DFT results

We ran PBEsol ΔSCF on r2SCAN+rVV10 geometries on a Si atom (bonded to 3 Cl and Si, and to O of the surface) of intact adsorbed Si2Cl6 on OH/NH-terminated β-Si3N4(0001) with 6.0 OH nm⁻² and 6.0 NH nm⁻² (coverage 0.67 per nm²) (remark: its lab check passed, but had no case like this; the surface is metastable, as it has a lower form; partly dissociated, with a bond stretched by over 18%; a bond of the surface opens) and found that its Si 2p3/2 core-level binding energy (CLBE, from the surface's pre-adsorption vacuum level, aligned to one measured peak) is 108.04 eV and its Si 2p3/2 binding energy shift relative to the substrate peak is 1.11 eV.
When a Si atom (in H6NSi3; bonded to 2 H and N, and to 3 Pd of the surface; one of 3 alike) of reacted trisilylamine (split into H6NSi3 (on Pd) and 3 × H (on Pd)) on clean Pd(111) (coverage 0.95 per nm²) is calculated with RPBE ΔSCF on r2SCAN+rVV10 geometries (remark: its lab check passed, but had no case like this; other products may be lower), the BE(Si 2p3/2) relative to the Fermi edge with single-line experimental calibration is 100.18 eV.
We ran r2SCAN ΔSCF on r2SCAN+rVV10 geometries on a surface Si atom (bonded to 3 O, and to O of the adsorbate; 0.1 Å below the adsorbate-free surface's top heavy atom) beside reacted O2 (turned into HO2 (with H from the slab, on Si)) on α-cristobalite SiO2(101) with 4.9 Si-H sites per nm² (coverage 0.61 per nm²) (remark: its lab check passed, but had no case like this; other products may be lower) and found that its Si 2p3/2 core-level binding energy (CLBE, from the surface's pre-adsorption vacuum level, aligned to one measured peak) is 108.37 eV, its Si 2p3/2 binding energy shift relative to the substrate peak is -0.01 eV, its Si 2p3/2 core-level shift excluding final-state screening, relative to the same line of the substrate is -0.08 eV and its Si 2p3/2 core-level shift from the substrate line (final-state part only) is 0.07 eV.
We ran PBEsol ΔSCF on r2SCAN+rVV10 geometries on a surface Si atom (bonded to Si, and to 3 O of the adsorbate; 2.8 Å below the adsorbate-free surface's top heavy atom) beside reacted RuO4 (split into HORu (with H from the slab, on C) and 3 × O (on Si)) on Si(111) surface with each topmost Si atom capped by one CH3 (coverage 0.87 per nm²) (remark: its lab check passed, but had no case like this; other products may be lower) and found that its Si 2p3/2 core-level binding energy (CLBE, from the surface's pre-adsorption vacuum level, aligned to one measured peak) is 105.02 eV and its Si 2p3/2 binding energy shift relative to the substrate peak is 1.82 eV.
When a Si atom (in Cl5Si2; bonded to 3 Cl and Si) of the adsorbed product of the step O-H* + Si2Cl6 → O-Si(SiCl3)Cl2* + HCl (SiCl3 = trichlorosilyl) on amorphous Al2O3 with 7.2 OH per nm² (coverage 0.90 per nm²) is calculated with HSE06 ΔSCF on r2SCAN+rVV10 geometries (remark: its lab check passed, but had no case like this; one small patch, and a learned potential made the glass; the surface is metastable, as it has a lower form; the product may have lower forms), the Si 2p3/2 core-level binding energy (CLBE, from the surface's pre-adsorption vacuum level, aligned to one measured peak) is 108.10 eV.
When a surface Si atom (bonded to H, 3 Co and 3 Si, and to Si of the adsorbate; 0.1 Å below the adsorbate-free surface's top heavy atom) beside intact adsorbed SiH3 on clean CoSi2(111) with the surface stacking sequence Si/Co/Si (coverage 0.91 per nm²) is calculated with RPBE ΔSCF on r2SCAN+rVV10 geometries (remark: its lab check passed, but had no case like this), the BE(Si 2p3/2) relative to the Fermi edge with single-line experimental calibration is 99.53 eV and the Si 2p3/2 binding energy shift relative to the substrate peak is 0.03 eV.